Relaxed structures from a DFT study of these cases:
- a Ga dangling bond (backed by three N) with Si in place of the Ga near the interface of SiO2 on the polar faces of Al0.25Ga0.75N
- a Ga dangling bond (backed by three N) near the interface of SiO2 on the polar faces of Al0.25Ga0.75N

They can include metastable forms and reference structures, such as a clean host or a free molecule. Learned potentials proposed many of the starting structures, and made any amorphous part.

A periodic cell (Al20Ga58H5N75O73Si34, charge +4), relaxed in r2SCAN:
265
Lattice="11.4786 0 0 -0.4415 11.4701 0 0.8757 -0.6175 24.9292" pbc="T T T"
N 2.311 8.793 0.427
N 8.498 7.129 0.502
N 4.624 11.022 0.589
N 9.413 4.112 0.686
N 6.253 4.859 0.744
N 3.308 5.667 0.716
N 0.169 6.401 0.694
N 5.423 7.89 0.677
N 1.886 0.365 0.855
N 10.374 1.082 0.93
N 7.227 1.86 0.863
N 4.133 2.641 0.94
N 1.039 3.345 0.853
N 10.757 9.509 0.85
N 7.779 10.287 0.862
Ga 10.298 7.661 1.229
Ga 4.095 9.252 1.211
Ga 3.74 0.795 1.314
Ga 11.166 4.655 1.334
Ga 8.047 5.364 1.263
Ga 1.927 6.99 1.255
Ga 7.221 8.471 1.304
Al 1.058 10.012 1.267
Ga 6.791 0.042 1.361
Al 0.601 1.605 1.449
Ga 9.018 2.347 1.397
Ga 2.79 3.924 1.425
Al 5.027 6.137 1.378
Al 9.488 10.802 1.435
Ga 5.91 3.126 1.481
N 10.289 7.657 3.219
N 4.117 9.168 3.221
N 1.113 9.924 3.196
N 6.78 0.029 3.312
N 3.732 0.793 3.288
N 0.633 1.579 3.325
N 11.184 4.63 3.292
N 8.048 5.384 3.25
N 5.019 6.16 3.278
N 1.984 6.953 3.255
N 7.17 8.424 3.26
N 9.454 10.735 3.316
N 8.986 2.342 3.353
N 5.919 3.144 3.401
N 2.82 3.934 3.361
Ga 1.957 0.26 3.879
Ga 10.335 1.056 3.935
Ga 4.133 2.587 3.94
Ga 1.045 3.369 3.943
Ga 9.405 4.146 3.924
Al 6.327 4.913 3.917
Al 3.276 5.687 3.903
Ga 0.184 6.421 3.871
Ga 8.525 7.162 3.885
Al 5.435 7.929 3.865
Al 2.394 8.701 3.878
Ga 10.799 9.442 3.853
Ga 7.673 10.209 3.915
Ga 4.578 10.955 3.92
Ga 7.216 1.811 3.965
N 1.947 0.26 5.836
N 6.336 4.899 5.818
N 3.249 5.682 5.813
N 8.535 7.171 5.848
N 5.429 7.958 5.783
N 2.416 8.67 5.819
N 10.791 9.441 5.812
N 10.332 1.032 5.881
N 7.205 1.766 5.909
N 4.128 2.57 5.886
N 1.011 3.361 5.887
N 9.453 4.133 5.884
N 0.205 6.372 5.867
N 7.641 10.235 5.882
N 4.608 10.937 5.89
Ga 2.801 3.885 6.444
Al 11.196 4.611 6.442
Al 1.954 6.914 6.413
Ga 10.315 7.672 6.424
Al 6.775 0.01 6.482
Ga 3.708 0.765 6.485
Ga 0.63 1.54 6.478
Ga 8.99 2.315 6.462
Ga 5.904 3.115 6.485
Ga 8.084 5.391 6.502
Ga 5.026 6.179 6.495
Ga 7.186 8.434 6.492
Al 4.155 9.185 6.453
Ga 1.067 9.953 6.464
Ga 9.446 10.698 6.453
N 1.964 6.882 8.336
N 6.779 0.013 8.384
N 0.663 1.481 8.438
N 8.994 2.285 8.398
N 5.871 3.143 8.446
N 2.83 3.831 8.393
N 11.194 4.566 8.357
N 10.3 7.677 8.39
N 4.2 9.15 8.374
N 9.47 10.658 8.412
N 3.673 0.793 8.451
N 8.043 5.366 8.476
N 5.079 6.17 8.499
N 7.163 8.393 8.473
N 1.065 9.994 8.461
Ga 0.159 6.379 8.826
Ga 2.414 8.691 8.931
Ga 10.327 0.99 8.996
Ga 7.201 1.816 9.012
Al 4.128 2.579 8.951
Ga 1.071 3.283 9.003
Ga 9.397 4.075 8.984
Ga 3.311 5.591 9.021
Ga 7.679 10.197 9.014
Ga 4.574 10.96 9.032
Al 1.964 0.266 9.082
Al 6.32 4.866 9.13
Ga 8.542 7.159 9.067
Ga 10.792 9.416 9.076
Al 5.449 7.929 9.154
N 4.076 2.629 10.797
N 0.143 6.424 10.801
N 10.317 0.962 10.907
N 9.41 4.028 10.947
N 2.399 8.599 10.874
N 7.728 10.197 10.93
N 1.962 0.265 11.039
N 7.243 1.826 10.954
N 0.999 3.232 11.004
N 3.218 5.628 11.021
N 8.713 7.176 11.048
N 4.54 10.941 11.022
N 6.314 4.859 11.095
Al 1.917 6.875 11.129
N 5.407 8.004 11.151
Ga 11.178 4.559 11.263
N 10.812 9.228 11.29
Ga 6.803 0.023 11.512
Ga 3.8 0.898 11.538
Al 9.001 2.243 11.519
Al 0.547 1.433 11.6
Ga 5.823 2.992 11.606
Si 10.375 7.484 11.592
Ga 2.786 3.811 11.67
Ga 8.117 5.323 11.677
Ga 7.267 8.477 11.721
Al 3.983 9.259 11.684
Ga 1.223 9.919 11.696
Ga 9.441 10.685 11.66
Ga 4.994 6.162 11.826
O 10.666 6.769 13.025
O 5.087 1.961 13.068
O 2.644 9.743 13.113
O 11.673 0.961 13.229
O 9.206 2.109 13.207
H 2.756 3.735 13.196
O 6.919 -0.21 13.268
O 8.495 5.382 13.43
O 7.692 8.858 13.462
O 5.043 6.149 13.646
O 9.084 11.053 13.788
Si 10.239 1.147 13.968
Si 9.889 5.772 14.114
Si 7.518 10.348 14.071
O 10.669 4.402 14.531
O 3.289 7.767 14.639
Si 5.228 2.314 14.676
O 6.298 3.558 14.739
Si 2.966 9.339 14.73
O 4.311 10.183 14.94
Si 4.171 6.44 14.98
O 3.765 2.717 15.225
O 3.066 5.258 15.163
O 10.531 1.803 15.406
O 9.921 6.758 15.364
O 1.229 3.309 15.548
O 5.746 1.083 15.571
O 6.89 10.42 15.557
Si 11.106 3.311 15.709
Si 2.734 3.81 15.818
O 1.818 9.587 15.829
O 7.62 5.76 15.941
Si 5.382 10.968 15.873
Si 7.017 4.225 16.043
O 5.006 6.669 16.379
Si 8.747 6.855 16.441
O 8.134 3.197 16.571
O 8.446 8.442 16.625
O 10.845 9.69 16.63
O 10.556 3.617 17.214
O 5.855 4.35 17.169
Si 0.887 9.434 17.176
O 2.876 3.952 17.396
Si 9.402 9.53 17.377
O 4.936 10.633 17.379
O 8.595 10.916 17.573
Si 5.519 5.842 17.724
Si 9.107 3.202 17.882
O 9.349 6.384 17.853
O 1.012 7.97 17.9
O 1.337 10.561 18.272
O 9.082 1.784 18.638
O 6.826 6.354 18.579
Si 3.046 4.711 18.793
O 4.305 5.734 18.768
Si 5.434 -0.311 18.907
Si 8.525 0.288 18.878
O 9.817 9.074 18.877
O 8.536 4.26 18.983
Si 8.343 5.87 19.006
O 6.935 0.241 19.113
O 4.452 0.976 19.077
O 1.756 5.636 19.099
Si 1.338 7.187 19.306
Si 1.663 -0.322 19.793
O 3.347 3.495 19.806
O 4.558 9.873 19.846
O 2.032 1.249 19.914
Si 3.517 1.909 20.031
O 2.599 7.974 19.963
O 9.133 -0.414 20.215
Si 9.886 9.976 20.227
O 11.529 7.113 20.313
O 8.847 6.515 20.392
O 11.225 10.859 20.355
Si 3.321 9.219 20.697
O 2.243 10.419 20.822
Si 10.122 7.243 21.089
O 9.816 8.821 21.35
O 4.255 1.875 21.478
O 5.921 -0.183 22.074
O 3.666 8.714 22.227
Si 5.184 1.166 22.547
O 10.145 6.536 22.595
O 5.375 4.155 23.203
O 1.618 7.248 23.193
O 6.107 8.608 23.151
O 6.359 2.004 23.32
O 11.501 4.232 23.277
O 10.179 1.869 23.405
O 8.831 4.112 23.36
O 2.762 4.619 23.353
O 7.401 6.186 23.4
O 1.547 0.849 23.511
O 4.708 6.538 23.499
Si 2.713 8.358 23.515
Ga 6.008 10.346 23.545
Ga 1.206 5.532 23.65
O 8.639 8.28 23.629
O 7.756 10.876 23.575
O 4.138 0.546 23.682
Ga 7.076 3.821 23.723
Si 8.966 6.702 23.691
O 1.956 9.807 23.674
O 10.333 10.288 23.657
Si 10.233 3.422 23.793
Si 6.161 7.199 23.828
Ga 11.279 0.542 23.852
Si 4.199 5.025 23.853
Si 2.704 -0.114 24.02
Si 8.847 9.812 24.017
H 8.095 1.204 24.767
H 1.94 2.72 24.755
H 11.575 8.986 24.758
H 5.094 2.066 24.855

A periodic cell (Al20Ga58H5N75O73Si34, charge +4), relaxed in r2SCAN:
265
Lattice="11.4786 0 0 -0.4415 11.4701 0 0.8757 -0.6175 24.9292" pbc="T T T"
N 2.3 8.823 0.446
N 8.495 7.165 0.493
N 4.622 11.051 0.597
N 9.404 4.145 0.698
N 3.298 5.702 0.729
N 0.16 6.433 0.711
N 5.418 7.921 0.685
N 6.245 4.892 0.752
N 1.886 0.402 0.87
N 10.371 1.115 0.94
N 7.221 1.893 0.87
N 4.128 2.679 0.947
N 1.034 3.383 0.861
N 10.753 9.546 0.861
N 7.779 10.311 0.856
Ga 10.29 7.698 1.234
Ga 4.091 9.285 1.219
Ga 3.743 0.832 1.32
Ga 11.157 4.687 1.342
Ga 8.038 5.402 1.263
Ga 1.919 7.022 1.268
Ga 7.217 8.499 1.307
Al 1.052 10.051 1.282
Ga 6.791 0.073 1.358
Ga 9.012 2.38 1.402
Ga 2.785 3.96 1.435
Al 5.019 6.17 1.386
Al 9.482 10.834 1.441
Al 0.599 1.643 1.454
Ga 5.906 3.161 1.492
N 10.278 7.707 3.229
N 4.109 9.215 3.228
N 1.104 9.973 3.211
N 6.774 0.077 3.313
N 3.727 0.843 3.296
N 0.625 1.629 3.329
N 11.175 4.679 3.302
N 8.038 5.435 3.257
N 5.009 6.207 3.288
N 1.975 7 3.267
N 7.161 8.47 3.265
N 9.446 10.784 3.324
N 8.978 2.39 3.359
N 5.91 3.193 3.411
N 2.812 3.982 3.372
Ga 1.952 0.314 3.879
Ga 10.328 1.11 3.932
Ga 4.125 2.639 3.95
Ga 1.037 3.419 3.948
Ga 9.394 4.196 3.922
Al 6.317 4.963 3.923
Al 3.266 5.735 3.912
Ga 0.172 6.471 3.873
Ga 8.515 7.211 3.89
Al 5.424 7.977 3.868
Al 2.388 8.749 3.883
Ga 10.789 9.491 3.859
Ga 7.659 10.259 3.912
Ga 4.572 11.005 3.923
Ga 7.208 1.861 3.967
N 1.941 0.33 5.839
N 6.325 4.958 5.828
N 3.236 5.741 5.825
N 5.414 8.014 5.791
N 2.408 8.727 5.824
N 10.78 9.504 5.829
N 10.324 1.102 5.879
N 7.196 1.827 5.914
N 4.119 2.635 5.899
N 1.001 3.425 5.892
N 9.446 4.194 5.885
N 0.192 6.436 5.875
N 8.524 7.231 5.865
N 7.623 10.297 5.882
N 4.599 10.996 5.898
Al 11.188 4.674 6.445
Al 1.941 6.974 6.418
Ga 10.306 7.729 6.42
Ga 1.072 10.021 6.445
Ga 9.425 10.774 6.431
Al 6.763 0.075 6.487
Ga 3.705 0.829 6.488
Ga 0.622 1.608 6.483
Ga 8.981 2.379 6.461
Ga 5.898 3.172 6.493
Ga 2.789 3.945 6.459
Ga 8.077 5.44 6.5
Ga 5.011 6.234 6.505
Ga 7.168 8.499 6.483
Al 4.144 9.245 6.46
N 1.94 6.952 8.343
N 6.766 0.089 8.393
N 0.653 1.56 8.444
N 8.985 2.363 8.395
N 2.811 3.903 8.411
N 11.19 4.648 8.356
N 10.283 7.756 8.428
N 4.181 9.218 8.386
N 1.075 10.079 8.447
N 9.436 10.756 8.392
N 3.674 0.87 8.455
N 5.868 3.209 8.459
N 8.039 5.421 8.479
N 5.06 6.231 8.516
N 7.134 8.469 8.474
Ga 0.153 6.437 8.851
Ga 2.396 8.749 8.946
Ga 10.316 1.083 8.994
Ga 7.206 1.889 9.032
Al 4.121 2.656 8.955
Ga 1.044 3.369 9.047
Ga 9.419 4.14 9.014
Ga 3.28 5.665 9.045
Ga 8.487 7.216 9.007
Ga 10.788 9.552 8.955
Ga 7.657 10.274 9.013
Ga 4.564 11.031 9.043
Al 1.968 0.355 9.078
Al 6.314 4.93 9.135
Al 5.421 7.992 9.158
N 4.082 2.719 10.804
N 10.317 1.045 10.902
N 9.439 4.072 10.935
N 11.563 6.601 10.866
N 2.379 8.672 10.889
N 7.706 10.269 10.929
N 1.985 0.354 11.03
N 7.262 1.897 10.987
N 0.98 3.307 11.016
N 3.17 5.707 11.044
N 8.689 7.268 11.049
N 4.538 11.009 11.034
N 6.333 4.934 11.101
Al 1.874 6.962 11.241
Si 10.326 7.74 11.183
N 5.38 8.057 11.161
N 10.793 9.398 11.243
Ga 6.793 0.099 11.537
Ga 3.823 0.987 11.567
Al 0.556 1.503 11.595
Al 9.027 2.319 11.565
Ga 5.832 3.064 11.606
Ga 11.166 4.621 11.57
Ga 2.755 3.875 11.668
Ga 8.162 5.344 11.674
Ga 7.219 8.563 11.718
Al 3.974 9.327 11.689
Ga 1.244 10.032 11.687
Ga 9.403 10.799 11.65
Ga 4.977 6.205 11.825
O 5.083 1.942 13.035
O 2.644 9.79 13.121
O 11.727 0.904 13.204
O 9.349 2.132 13.249
H 2.774 3.756 13.2
O 11.392 5.355 13.201
O 6.954 -0.132 13.295
O 8.722 5.263 13.364
O 7.619 8.878 13.466
O 5.008 6.02 13.632
O 9.099 11.029 13.739
Si 10.317 1.083 13.994
Si 7.514 10.37 14.077
Si 10.112 5.322 14.192
O 3.274 7.705 14.523
Si 5.231 2.27 14.654
O 6.406 3.417 14.729
Si 2.996 9.284 14.7
Si 4.132 6.373 14.947
O 4.392 10.047 14.893
O 3.757 2.734 15.131
O 10.067 6.668 15.107
O 10.255 4.063 15.168
O 2.988 5.237 15.196
O 10.628 1.496 15.511
O 5.64 1.011 15.562
O 6.913 10.438 15.578
O 1.188 3.225 15.669
Si 2.71 3.76 15.82
O 7.763 5.635 15.822
O 1.889 9.529 15.834
Si 5.368 10.905 15.867
Si 11.099 2.991 16.015
Si 7.134 4.117 16.024
O 5.009 6.628 16.317
Si 8.927 6.738 16.258
O 8.615 8.327 16.502
O 10.919 9.672 16.64
O 8.171 3.073 16.688
O 5.925 4.322 17.085
Si 0.956 9.397 17.18
O 4.859 10.556 17.349
O 2.999 3.838 17.381
Si 9.467 9.435 17.351
O 10.635 3.134 17.563
Si 5.587 5.808 17.642
O 8.62 10.796 17.61
O 9.465 6.223 17.696
O 1.062 7.936 17.912
Si 9.073 3.02 18.052
O 1.428 10.533 18.253
O 6.926 6.334 18.437
O 4.401 5.672 18.721
O 8.88 1.641 18.843
Si 3.139 4.651 18.753
O 9.859 8.943 18.848
Si 5.367 -0.424 18.892
Si 8.472 0.092 18.938
Si 8.431 5.827 18.89
O 8.567 4.216 19.032
O 1.834 5.57 18.995
O 6.892 -0.012 19.129
O 4.468 0.92 19.079
Si 1.379 7.094 19.286
Si 1.667 -0.354 19.768
O 3.398 3.458 19.801
O 4.468 9.789 19.834
O 2.065 1.207 19.927
Si 3.548 1.871 20.031
O 2.604 7.861 20.016
Si 9.927 9.87 20.189
O 11.182 10.878 20.212
O 8.903 6.528 20.263
O 11.578 6.934 20.286
O 8.643 10.834 20.255
Si 3.264 9.15 20.724
O 2.154 10.322 20.835
Si 10.175 7.157 21.047
O 9.997 8.745 21.333
O 4.275 1.86 21.48
O 5.907 -0.194 22.08
O 3.643 8.702 22.259
Si 5.201 1.168 22.559
O 10.108 6.472 22.558
O 5.358 4.16 23.227
O 1.574 7.285 23.234
O 6.12 8.628 23.158
O 6.376 2.003 23.33
O 11.5 4.247 23.296
O 10.176 1.892 23.418
O 8.814 4.115 23.372
O 2.754 4.657 23.361
O 7.399 6.218 23.405
O 1.553 0.883 23.523
O 4.704 6.56 23.512
Si 2.688 8.38 23.549
O 8.198 -0.567 23.583
O 8.687 8.313 23.583
Ga 6.013 10.361 23.555
O 4.145 0.57 23.699
Ga 7.061 3.819 23.73
Ga 1.196 5.555 23.666
Si 8.964 6.729 23.673
O 1.952 9.84 23.695
O 10.339 10.326 23.651
Si 10.222 3.445 23.805
Si 6.156 7.221 23.836
Ga 11.285 0.574 23.859
Si 4.194 5.051 23.864
Si 2.708 -0.083 24.036
Si 8.855 9.839 24.01
H 8.087 1.242 24.773
H 1.936 2.76 24.763
H 11.574 9.023 24.768
H 5.087 2.105 24.863

A periodic cell (Al20Ga58H5N75O73Si34), relaxed in r2SCAN:
265
Lattice="11.4786 0 0 -0.4415 11.4701 0 0.8757 -0.6175 24.9292" pbc="T T T"
N 2.294 8.828 0.442
N 8.489 7.165 0.482
N 4.618 11.052 0.583
N 9.398 4.145 0.68
N 6.235 4.882 0.744
N 3.289 5.705 0.72
N 0.155 6.435 0.702
N 5.416 7.92 0.683
N 1.029 3.383 0.845
N 10.75 9.554 0.839
N 7.779 10.314 0.836
N 1.874 0.405 0.861
N 10.369 1.123 0.925
N 7.22 1.893 0.865
N 4.128 2.685 0.951
Ga 8.026 5.395 1.249
Ga 10.287 7.702 1.226
Ga 4.089 9.289 1.213
Ga 6.787 0.073 1.347
Ga 3.739 0.837 1.307
Ga 11.149 4.688 1.336
Ga 1.916 7.022 1.264
Ga 7.214 8.504 1.3
Al 1.048 10.056 1.277
Ga 9.008 2.381 1.403
Ga 2.781 3.963 1.426
Al 5.015 6.163 1.375
Al 9.48 10.845 1.431
Al 0.589 1.645 1.455
Ga 5.905 3.159 1.499
N 8.03 5.44 3.239
N 10.271 7.713 3.207
N 4.104 9.218 3.218
N 1.1 9.976 3.195
N 6.77 0.08 3.299
N 3.723 0.846 3.283
N 0.624 1.636 3.318
N 8.97 2.397 3.347
N 11.166 4.68 3.281
N 5.003 6.21 3.277
N 1.97 7.006 3.252
N 7.155 8.476 3.251
N 9.44 10.788 3.304
N 5.906 3.198 3.412
N 2.804 3.989 3.36
Ga 1.947 0.32 3.876
Ga 10.321 1.116 3.927
Ga 4.118 2.645 3.946
Ga 1.028 3.427 3.946
Ga 9.388 4.202 3.922
Al 6.316 4.969 3.921
Al 3.259 5.741 3.906
Ga 0.161 6.473 3.866
Ga 8.51 7.214 3.885
Al 5.421 7.981 3.864
Al 2.38 8.753 3.878
Ga 10.78 9.495 3.854
Ga 7.657 10.265 3.912
Ga 4.57 11.013 3.916
Ga 7.206 1.865 3.967
N 1.936 0.333 5.823
N 6.322 4.968 5.819
N 3.23 5.75 5.81
N 0.185 6.442 5.84
N 8.519 7.239 5.838
N 5.412 8.02 5.779
N 2.403 8.732 5.806
N 10.775 9.509 5.802
N 10.317 1.106 5.862
N 7.189 1.832 5.904
N 4.112 2.642 5.887
N 0.993 3.437 5.878
N 9.439 4.208 5.872
N 7.619 10.302 5.87
N 4.596 11.001 5.885
Al 11.181 4.691 6.449
Al 1.924 6.977 6.417
Ga 10.302 7.736 6.436
Ga 9.429 10.773 6.442
Al 6.763 0.08 6.483
Ga 3.696 0.834 6.481
Ga 0.614 1.614 6.472
Ga 8.98 2.389 6.456
Ga 5.896 3.181 6.49
Ga 2.779 3.954 6.457
Ga 8.078 5.459 6.515
Ga 5.006 6.241 6.506
Ga 7.175 8.498 6.495
Al 4.139 9.248 6.453
Ga 1.055 10.023 6.453
N 11.183 4.663 8.336
N 1.924 6.956 8.32
N 6.759 0.1 8.381
N 3.668 0.879 8.44
N 0.649 1.567 8.418
N 8.979 2.374 8.377
N 5.865 3.223 8.447
N 2.809 3.915 8.395
N 10.279 7.764 8.375
N 4.179 9.223 8.37
N 1.065 10.081 8.422
N 9.436 10.757 8.379
N 8.038 5.443 8.473
N 5.053 6.239 8.506
N 7.14 8.47 8.466
Al 4.115 2.671 8.945
Ga 0.112 6.466 8.93
Ga 2.379 8.748 8.925
Ga 10.31 1.087 8.975
Ga 7.207 1.902 9.024
Ga 1.03 3.384 9.033
Ga 9.417 4.157 9.012
Ga 3.261 5.685 9.044
Ga 7.659 10.275 9.002
Ga 4.56 11.035 9.028
Al 1.952 0.353 9.052
Al 6.322 4.949 9.136
Ga 8.538 7.24 9.101
Ga 10.772 9.517 9.061
Al 5.428 8 9.153
N 4.083 2.723 10.785
N 10.303 1.084 10.883
N 9.435 4.091 10.923
N 11.558 6.556 10.87
N 2.367 8.673 10.863
N 7.693 10.282 10.922
N 1.976 0.36 11.005
N 7.256 1.909 10.975
N 0.984 3.307 10.98
N 3.169 5.725 11.036
N 4.533 11.017 11.02
N 6.329 4.942 11.099
N 8.666 7.277 11.061
N 5.366 8.069 11.148
N 10.797 9.462 11.085
Al 1.834 6.959 11.233
Ga 6.794 0.107 11.525
Ga 3.797 0.99 11.507
Ga 11.187 4.674 11.515
Ga 9.435 10.794 11.548
Al 0.548 1.528 11.565
Al 9.023 2.353 11.556
Ga 5.825 3.081 11.584
Ga 1.172 10.014 11.607
Ga 2.74 3.885 11.663
Ga 8.189 5.416 11.662
Ga 7.253 8.531 11.692
Al 3.952 9.328 11.659
Ga 4.969 6.212 11.801
Si 10.379 7.732 11.837
O 5.08 1.976 13.033
O 2.672 9.762 13.107
O 11.718 0.941 13.183
O 9.318 2.129 13.247
H 2.788 3.757 13.18
O 6.952 -0.063 13.296
O 11.426 5.119 13.25
O 8.715 5.228 13.372
O 7.515 8.908 13.465
O 4.988 6.023 13.625
O 9.091 11.029 13.743
Si 10.3 1.077 13.962
Si 7.503 10.405 14.048
Si 10.114 5.261 14.172
Si 5.221 2.28 14.642
O 3.283 7.705 14.591
O 6.4 3.422 14.749
Si 3.009 9.287 14.677
O 4.398 10.058 14.902
Si 4.14 6.364 14.954
O 3.751 2.732 15.146
O 10.108 6.588 15.136
O 10.184 4.037 15.226
O 2.993 5.242 15.245
O 10.627 1.472 15.492
O 5.626 1.028 15.568
O 6.924 10.476 15.569
O 1.169 3.231 15.677
Si 2.698 3.755 15.82
O 1.905 9.548 15.826
O 7.765 5.612 15.866
Si 5.378 10.924 15.856
Si 11.078 2.967 16.005
Si 7.138 4.095 16.04
O 5.043 6.607 16.32
Si 8.964 6.69 16.258
O 8.65 8.286 16.505
O 10.938 9.672 16.647
O 8.149 3.029 16.718
O 5.933 4.292 17.115
Si 0.981 9.397 17.168
Si 9.486 9.407 17.343
O 4.881 10.57 17.345
O 2.98 3.789 17.39
O 10.633 3.07 17.572
Si 5.593 5.785 17.644
O 8.63 10.762 17.619
O 9.478 6.194 17.717
O 1.078 7.934 17.907
Si 9.074 2.982 18.061
O 1.455 10.534 18.245
O 6.926 6.302 18.464
Si 3.141 4.619 18.745
O 4.395 5.65 18.712
O 9.883 8.921 18.843
Si 5.378 -0.455 18.899
Si 8.482 0.052 18.949
O 8.874 1.606 18.863
Si 8.436 5.799 18.897
O 8.581 4.186 19.045
O 1.835 5.546 18.978
O 4.496 0.897 19.108
O 6.908 -0.071 19.154
Si 1.384 7.07 19.274
Si 1.699 -0.364 19.766
O 3.414 3.444 19.809
O 4.46 9.73 19.787
O 2.107 1.19 19.957
O 2.603 7.827 20.016
Si 3.594 1.862 20.072
Si 9.961 9.849 20.182
O 11.205 10.871 20.186
O 8.904 6.514 20.265
O 11.576 6.893 20.264
O 8.67 10.801 20.26
Si 3.278 9.116 20.72
O 2.166 10.287 20.823
Si 10.184 7.13 21.046
O 10.045 8.723 21.32
O 4.346 1.89 21.498
O 5.789 -0.267 22.077
O 3.65 8.659 22.241
O 10.097 6.452 22.549
Si 5.251 1.15 22.588
O 5.346 4.167 23.234
O 1.557 7.304 23.233
O 6.15 8.626 23.155
O 11.477 4.272 23.279
O 2.751 4.69 23.341
O 6.451 1.922 23.367
O 10.2 1.906 23.374
O 8.779 4.094 23.377
O 7.396 6.243 23.391
O 1.549 0.871 23.49
O 4.679 6.594 23.534
Si 2.7 8.373 23.545
Ga 6.017 10.365 23.52
O 8.204 -0.572 23.559
O 8.735 8.319 23.563
O 10.339 10.34 23.612
O 4.132 0.643 23.729
Ga 7.018 3.704 23.724
Ga 1.19 5.565 23.675
Si 8.954 6.732 23.668
O 2.001 9.854 23.668
Si 10.208 3.451 23.791
Si 4.202 5.062 23.846
Si 6.147 7.225 23.834
Ga 11.283 0.583 23.873
Si 2.717 -0.064 24.028
Si 8.865 9.847 23.992
H 1.936 2.755 24.749
H 11.571 9.03 24.747
H 8.057 1.248 24.768
H 5.096 2.111 24.866
